Calculated properties

o-hafnium(IV) oxide (No. 29), point defect W_Hf, charge -2, spin 1, about C1 symmetry, nucleus: W with 6 O at 2.09 to 2.32 Å and 1 Hf at 2.88 Å, part of the defect and with the most spin by PBEsol on HSE06 geometries (remark: transition-metal guests' couplings missed their lab check; this charge is never the stable one; the electron may be partly the host's own; the orbital term is left out, and may be large; the isotropic part lacks core polarization) → axial ¹⁸³W hyperfine coupling b (A∥ = a + 2b) 7.76 MHz
a regular Si-N bond near the interface of nitrided SiO2 on Si(110), 0.2 Å into the amorphous SiO2 from interface 1, total charge 0, reaction: Si-N + H2 → Si-H + H-N by r2SCAN + transition-state theory with a kT/h prefactor (remark: one path at one site in one model; may include a change elsewhere in the stack; not checked against measurements) → log10 of the zero-point-corrected forward rate per second (at 125 °C) 0.2, log10 of the zero-point-corrected forward rate per second (at 400 °C) 5.6, log10 of the zero-point-corrected reverse rate per second (at 125 °C) -8.6, log10 of the zero-point-corrected reverse rate per second (at 400 °C) 0.4
Q³ α-cristobalite SiO2(101) surface (4.9 SiOH nm⁻²), band of the O-H stretch of OH bonded to Si (one mode per cell) at the reacting site after the step O-HfCl3* + H2O2 → O-HfCl2(OOH)* + HCl (earlier: HfCl4 binds at O-H and loses Cl as HCl), supercell cross-section 1.6 nm² by DFT (PBEsol) (remark: not checked against measurements; the product may have lower forms) → infrared intensity (per cell, field normal to the surface) 1.5 km/mol
a-Al2O3/a-InGaZnO4 stack, Ga atom (bonded to 5 O at 1.81 to 2.21 Å; 3.7 Å from the defect's centre; 0.9 Å into the amorphous InGaZnO4 from the interface) at C on O's site with added H (charge +7; 4.6 Å into the amorphous InGaZnO4 from the interface) in a stack by HSE06 ΔSCF (remark: atoms' shifts narrowly missed their lab check; one small model of the interface; includes a wider rearrangement of the stack; an unsure alignment; atoms move off their sites) → core-level Ga 2p binding-energy shift (relative to the same atom without the defect) 1.85 eV
an extra Pt atom in amorphous Ru46W28N26, relaxed from the largest voids, mean over sites by RPBE on r2SCAN geometries (remark: not checked against measurements; a learned potential made the glass; an estimate, as the glass settled further at some sites) → solution energy (against bulk Pt) 0.62 eV
a-In–Ga–Zn–O with cation ratio In:Ga:Zn = 5:1:3, O atom (bonded to 1 In, 1 Ga and 1 Zn; to 2 In, 1 Ga and 1 Zn without the defect; 3.50 Å from the defect) at interstitial H (charge -1; as a hydroxyl; nearest metals Zn at 2.5 Å, Zn at 2.8 Å, In at 2.8 Å, In at 2.8 Å and Zn at 2.8 Å) by r2SCAN meta-GGA (remark: such values missed their lab check; a learned potential made the glass; it may ionize in a larger cell; metals trap two of the electrons, and in HSE06 such forms are almost never as stable as charge +1; includes a lasting rearrangement of the glass) → quadrupole coupling C_Q of ¹⁷O 3.01 MHz, field-gradient asymmetry η 0.68
amorphous indium-zinc oxide (5:1 In:Zn), O atom (bonded to 3 In and 1 Zn; 2.94 Å from the defect) at interstitial H (charge -1; as a hydroxyl; nearest metals Zn at 2.4 Å, Zn at 2.4 Å, Zn at 2.5 Å, In at 2.5 Å and In at 3.1 Å) by LAK on r2SCAN geometries (remark: such values missed their lab check; a learned potential made the glass; metals trap two of the electrons, and in HSE06 such forms are almost never as stable as charge +1; includes a lasting rearrangement of the glass) → quadrupole coupling C_Q of ¹⁷O -3.16 MHz
gas-phase protolysis TiCp(OH)2Cl + H2O → TiCp(OH)3 + HCl by r2SCAN-D4//ωB97X-D3(BJ) (remark: the same calculation in ωB97M-V missed its lab check on transition metals' reaction enthalpies) → reaction enthalpy at 298 K 40.8 kJ/mol